NbTaTi₆Si₈ (space group Pmm2) was studied in SevenNet-l3i5 (machine-learned potential), where its cell volume per atom equals 15.1 Å³ per atom.